formula, space group, system, method, remark, result
V, Im-3m, "coherent twin boundary on (112), after sliding sideways from the ideal structure", DFT (r2SCAN), rough, expansion normal to the fault plane 0.02 angstrom
diamond cubic Si, Fd-3m, "(Sb_Si + H_i) complex, charge 0, atom: Sb with 4 Si at 2.56 to 2.88 Å, part of the defect", HSE06 ΔSCF on r2SCAN geometries, "such values missed their lab check, which had only other elements; one k-point can split like atoms by about 0.3 eV", ΔE_B(Sb 3d) relative to Sb_Si (q = +1) -0.90 eV
"thermal (plasma-free) ALD of Mo on Mo(110), Mo(CH2CHCH2)4 + NH3 chemistry", -, "doses: 10 Pa for 2 s then 100 Pa for 10 s, with 5 s purges", a mean-field microkinetic model on optB88-vdW//rev-vdW-DF2 (worse than guessing on published processes), "this model missed its lab check; the precursor already loosens a ligand as it lands; the model has no sink for the precursor's carbon, so any that stays limits growth; no growth of Mo, with solid C favoured; that may be false, as this functional puts deposition too far uphill", net per-cycle Mo growth at 200 °C 0.00 atoms/nm²; net per-cycle Mo growth at 300 °C 0.00 atoms/nm²; net per-cycle Mo growth at 400 °C 0.00 atoms/nm²
anatase polymorph of TiO2 doped substitutionally with 1 Ba (for Ti) and interstitially with 2 H per 16 formula units, -, "lowest arrangement found, stress-free, space group C2, the ideal anatase cell's axes a ≤ b", DFT-LDA, the same calculation in r2SCAN+rVV10 missed its lab check, soft-mode frequency along the a axis 258 cm^-1; soft-mode wavenumber along b 258 cm^-1; wavenumber of the soft transverse optical phonon polarised along c 343 cm^-1; proportion of the ionic dielectric response along a arising from the soft phonon 0.19; proportion of the ionic dielectric response along b arising from the soft phonon 0.19; relative contribution of the soft mode to the lattice dielectric constant along c 0.14
rs-Al0.67Sc0.33N doped with 8.33 cation% Ca and 8.33 anion% O, -, "stress-free, one quasi-random Al28Sc16Ca4N44O4 cell", HSE06 on r2SCAN+rVV10 geometries, not checked against measurements, "valence band offset relative to the wurtzite phase (anion-aligned) 0.75 eV; CBO with respect to the wurtzite phase (anion-aligned, positive if higher than in wurtzite) -0.90 eV"
CH3CCH adsorbate on the NiAl(110) slab with mixed Al–Ni termination and a pre-existing Al adlayer of 12.8 atoms/nm², -, 0.94 nm² cell, RPBE//rev-vdW-DF2, the same calculation in rev-vdW-DF2 missed its lab check on clean surfaces, adsorption energy E_ads (negative = bound) -1.09 eV; adsorption energy relative to that on the clean surface (positive = destabilized) 0.04 eV
Ti-alloyed polar Pca2₁ Hf0.5Zr0.5O2 with Ti on 6.25% of cation sites, -, "(001) film at 0% biaxial strain, one quasi-random Hf15Zr15Ti2O64 cell, lowest unconstrained path found for polarization reversal in 32 formula units", HSE06 on r2SCAN+rVV10 geometries, not checked against measurements, "transition-state energy for polarization switching, relative to the initial polar state 37.5 meV per formula unit"
pristine Ru(0001), -, "surface Ru atom (bonded to 9 Ru, and to 2 O of the adsorbate; 0.1 Å above the adsorbate-free surface's top heavy atom) beside reacted O2 (split into 2 × O (on Ru)), coverage 0.99 per nm²", r2SCAN on r2SCAN+rVV10 geometries, other products may be lower, net Bader charge of the ruthenium atom in the ground state 0.43 e; atoms-in-molecules (AIM) charge on Ru with the core vacancy present and its charge counted 0.11 e
"Cu2O(100) surface bearing 5.6 bridging OH groups per nm², representing the native oxide of copper", -, "H2O adsorbed on a full inhibitor layer of 3-hexyne (bound by hexyne + H* → C6H11*; 2.8 per nm²), 1.43 nm² cell", HSE06-D3(BJ)//r2SCAN+rVV10, r2SCAN+rVV10 missed its lab check on layers' densities and losses, non-dissociative adsorption energy (negative if bound) -0.49 eV
AlAs, F-43m, "slip by 1/6[11-2] on (111), in the glide set, with 2×10²⁰ free holes per cm³", DFT (r2SCAN), -, magnitude of the slip vector 2.318 angstrom
pair of neutral Sr and Ba atoms in vacuum, -, "lowest electronic state found, relative to the separate atoms", scalar-relativistic LDA, not checked against measurements, interatomic potential at 0.35 Å 8190.3 eV; interatomic potential at 0.4 Å 5602.3 eV; interatomic potential at 0.45 Å 4003.6 eV; interatomic potential at 0.5 Å 2969.1 eV; interatomic potential at 0.6 Å 1721.5 eV; interatomic potential at 0.7 Å 1013.0 eV
tetragonal-phase (P4mm) PbTiO3(001) with SrO-terminated SrRuO3(001) top and bottom contacts shorted together, -, "17 cation planes thick, ending in TiO2, at -1% biaxial strain, cubic perovskite SrRuO3 strained to fit the film, abrupt single-domain model, planes counted from the interface that the polarization points away from", r2SCAN+rVV10, not checked against measurements, N(E_F) in cation plane 13 0.00011 per eV per cation; N(E_F) in cation plane 14 0.00021 per eV per cation; N(E_F) in cation plane 15 0.026 per eV per cation; N(E_F) in cation plane 16 0.0019 per eV per cation; N(E_F) in cation plane 17 0.077 per eV per cation
bare W(110) versus amorphous Si3N4 with 4.3 NH2 and 4.3 NH per nm², -, "initial uptake of HfCl4 after the inhibitor butyl(dimethylamino)dimethylsilane (100 Pa; a layer with a one-molecule gap in each cell wherever it stays), precursor at 10 Pa", transition-state theory on rev-vdW-DF2//r2SCAN+rVV10 (no better than guessing on published processes), "this method missed its lab check on sticking probabilities; first steps on ideal surfaces, not a film's selectivity; one patch of a glass that a learned potential made; the slab has a lower form; this approach missed its lab check on selectivity; uptake on Si3N4 may be too high; uptake on W(110) is rough", log10 uptake rate on W(110) minus log10 uptake rate on Si3N4 at 150 °C -1.8; log10 uptake rate on W(110) minus log10 uptake rate on Si3N4 at 250 °C -2.3; log10 uptake rate on W(110) minus log10 uptake rate on Si3N4 at 350 °C -2.6
the reaction CNH2* → NH2* + C* on N-terminated ε-TaN(10-11), -, -, r2SCAN+rVV10//rev-vdW-DF2, the same calculation in rev-vdW-DF2 missed its lab check, "forward barrier E_a,fwd, referenced to the adsorbed reactant 1.15 eV"
low-density a-InGaZnO4 (ρ = 4.75 g/cm³), -, "In atom (bonded to 5 O; to 4 O without the defect; 3.30 Å from the defect) at an O vacancy (charge +2; the missing O was bonded to 1 In, 1 Ga and 1 Zn; nearest metals Zn at 2.3 Å, In at 3.3 Å, Ga at 3.3 Å and In at 3.6 Å)", DFT (r2SCAN), "such values missed their lab check, which had only other elements; a learned potential made the glass", ¹¹⁵In quadrupolar coupling constant C_Q -298 MHz; electric field gradient asymmetry parameter 0.62
vitreous ZrSiO4, -, "reaction Si-O + H2O → Si-OH + H-O of one molecule with one Si-O bond, at one 1.64 Å bond picked for a low transition state, with the attacked Si bonded to 4 O, and the leaving O to 1 Si and 2 Zr at angles of 100° and 137° to the bond", PBE0-D3(BJ) on r2SCAN+rVV10 geometries, "barely checked against measurements; a learned potential made the glass; other bonds change too; probably about 0.2 eV too low, to judge by coupled cluster on molecules; the search is unsure in glasses with a metal; the highest of 2 saddles; the attacked bond doesn't fully break", energy of the activated complex relative to the free gas and the bare glass 0.13 eV
the gas-phase dissociative electron attachment e⁻ + Hf(MeCp)(NMe2) → Hf(NMe2) + MeCp⁻, -, -, PBE0-D3(BJ)//ωB97X-D3(BJ), not checked against measurements; a ground state's spin is unsure, thermochemical threshold E_th(0 K) 2.55 eV
the gas-phase protolysis MoO2Cl2 + H2O2 → MoO2(OOH)Cl + HCl, -, -, CCSD(T)//ωB97X-D3(BJ), "the same calculation in ωB97M-V missed its lab check on activation energies; its basis overbinds saddles with such heavy atoms, so the barrier is probably too low", singlet TS enthalpy relative to isolated reactants (T = 298 K) 37.6 kJ/mol
the reaction Ti(CH3CH(CH2)CH3)I3* → Ti(CH3C(CH2)CH3)I3* + H* on Al-terminated γ-TiAl(110), -, -, r2SCAN+rVV10//rev-vdW-DF2, this method puts whole depositions too far uphill; the slab's lower magnetic state isn't used, "reaction energy relative to isolated adsorbed species, without coadsorbate interactions 0.19 eV"
amorphous SiO2 with 4.1 OH per nm², -, "RuO4 adsorbed on a full inhibitor layer of 1,2,4-triazole (bound by triazole + OH* → C2H2N3* + H2O; 3.4 per nm²), 1.45 nm² cell", optB88-vdW//r2SCAN+rVV10, not checked against measurements; one patch of a glass that a learned potential made; the slab has a lower form, non-dissociative adsorption energy (negative if bound) -0.53 eV
zinc-blende InAs, F-43m, "B on In's site, neutral, 1e20 defects/cm³", r2SCAN + T-matrix and Boltzmann transport, this method missed its lab check; the host's gap nearly or wholly closes in this functional, reduction in lattice thermal conductivity at room temperature 38 %; additional thermal resistivity at room temperature 25 m K/kW
a-InGaZnO (In:Ga:Zn = 3:1:1), -, "O atom (bonded to 2 In, 1 Ga and 1 Zn; 2.64 Å from the defect) at an O vacancy holding one H (charge -1; as H on metal; the missing O was bonded to 2 In and 1 Zn; nearest metals In at 1.6 Å, In at 2.1 Å, In at 2.2 Å, Zn at 2.6 Å and Zn at 3.1 Å)", DFT (r2SCAN), "not checked against measurements; a learned potential made the glass; it may ionize in a larger cell; metals trap two of the electrons, and in HSE06 such forms are almost never as stable as charge +1; without the cell's charged background, about 0.2 eV higher per unit of positive charge; with the core hole its sign may differ", initial-state chemical shift of the O 1s binding energy from its mean in the defect-free film -0.28 eV; initial-state O 1s core-level binding energy shift relative to the same atom in the defect-free structure 0.13 eV
"hexafluoroacetylacetone (enol) adsorbed on bare Ge(100), with buckled dimers (p(2×2))", -, "coverage 0.78 per nm², intact", RPBE-D3//r2SCAN+rVV10, the same calculation in r2SCAN+rVV10 missed its lab check, adsorption energy (negative if bound) -1.05 eV
free-standing monolayer 2H-WSe2, -, -, r2SCAN+rVV10, such values missed their lab check, E_V relative to E_vac -5.34 eV
F-43m 3C-SiC with 1.56% B occupancy of the C site (7.6×10²⁰ cm⁻³), -, "periodic array of neutral dopants, at the undoped r2SCAN lattice, no spin-orbit coupling", TASK on r2SCAN geometries, not checked against measurements; its carriers are neither clearly free nor bound, "CBM shift upon doping, with host-core alignment 0.034 eV; band-unfolding weight of the CBM state 100 %; B share of the CB edge 0.5 %; conduction band edge spin splitting (minority minus majority) 0.002 eV"
tetragonal (P42/nmc) ZrO2 with Y on 12.5% of the cation sites and W on 6.25% of the cation sites, -, "stress-free, one quasi-random Zr26Y4W2O64 cell", r2SCAN+rVV10, "this method missed its lab check; the tetragonal cell is distorted, and is tetragonal only on average", "one third of the trace of the static dielectric tensor at fixed strain 35.5; lowest eigenvalue of the clamped static dielectric tensor 23.4; intermediate principal value of the clamped static dielectric tensor 39.5; ε_max^S (static, largest principal value) 43.5"
gas-phase reaction Mo(cyclo[CH2CHCHCHCHCHCH])(CO)2 + C6H5OH → MoH(cyclo[CH2CHCHCHCHCHCH])(OC6H5)(CO)2, -, "second reactant: a molecular model of a phenolic hydroxyl; surface modeled: an oxidised carbon mask, or a resist", ωB97X-D3(BJ), "a species has a lower, rearranged form", "r_H–O (broken bond, product geometry) 3.53 angstrom; Mayer bond order (MBO) of the cleaved H–O bond in the product 0.00; r(Mo–H) for the bond formed in the product 1.70 angstrom; Mayer's bond order for the new molybdenum-hydrogen bond in the reaction product 0.79; r(Mo–O) for the bond formed in the product 2.09 angstrom; Mayer's bond order for the new molybdenum-oxygen bond in the reaction product 0.63"
step Al(CH3)* + H* ⟶ CH4* + Al* on the mixed Al/Sc-terminated Al3Sc(111) slab, -, -, harmonic transition-state theory on rev-vdW-DF2, this method missed its lab check on barriers, "log10 of the forward rate coefficient in s⁻¹ per surface site at 200 °C, for unit coverages of the reactants -8.7; log10 of the forward rate coefficient in s⁻¹ per surface site at 300 °C, for unit coverages of the reactants -4.9; log10 of the forward rate coefficient in s⁻¹ per surface site at 400 °C, for unit coverages of the reactants -2.2; lg(k_rev/s⁻¹) at 300 °C, site-normalised, unit coverages -3.2"
reaction cyclo[C(CH2CH3)CH2CH2CHCH]* → EtCpH* + H* on Ir(111), -, EtCpH: 1-ethylcyclopentadiene, harmonic transition-state theory on r2SCAN+rVV10//rev-vdW-DF2, the same calculation in rev-vdW-DF2 missed its lab check on barriers, "log10 of the forward rate coefficient in s⁻¹ at 200 °C 10.4; log10 of the forward rate coefficient in s⁻¹ at 300 °C 10.8; log10 of the forward rate coefficient in s⁻¹ at 400 °C 11.1; lg(k_rev/s⁻¹) at 300 °C, site-normalised, unit coverages 5.6"
β-SiC, -, "V_Si center, 3C polytype, charge +1, spin 1/2, about C2v symmetry, nucleus: Si with 4 C at 1.85 to 1.90 Å, 1.85 Å from the atom with the most spin, mean of 6 alike", DD-PBE0 on HSE06 geometries, "a lower, rearranged state exists; the state is in doubt; may be spin-contaminated; the isotropic part lacks core polarization", isotropic part of the ²⁹Si hyperfine tensor 25.3 MHz; ²⁹Si dipolar hyperfine coupling T (A∥ = a_iso + 2T) 0.75 MHz
bare W(110) surface, -, "tetrakis(ethylmethylamido)hafnium adsorbed on a full inhibitor layer of 3-hexyne (bound by hexyne → C6H9* + ½ H2; 3.4 per nm²), 1.48 nm² cell, gas at 10 Pa", transition-state theory on r2SCAN+rVV10, not checked against measurements; with estimated vibrations, "log10 of the fractional coverage of physisorbed or chemisorbed intact molecules in equilibrium with the gas at 250 °C, not counting reactions -9.3"
TS for the homogeneous vapor-phase exchange of ligands that converts MoO2Cl2 and SiH2Cl2 into MoH(O)2Cl and SiHCl3, -, singlet path, ωB97X-D3(BJ), -, breaking Mo–Cl bond length 2.46 angstrom; MBO of the breaking Mo–Cl bond 0.60; breaking Si–H bond length 1.62 angstrom; MBO of the breaking Si–H bond 0.48; incipient Mo–H bond distance 1.82 angstrom; forming-bond Mo-H Mayer BO 0.41